According to DFT (r2SCAN), LaMg6Ag2 (P4/mmm, no. 123) has a real relative permittivity (n² − k²) at 633 nm of -16 and a dielectric loss factor ε″ at 633 nm wavelength of 18.
At the r2SCAN+rVV10 level, La6As2PSe3 (C2/m, no. 12) shows a real relative permittivity (n² − k²) at 633 nm of 5.2 and a dielectric loss factor ε″ at 633 nm wavelength of 1.1.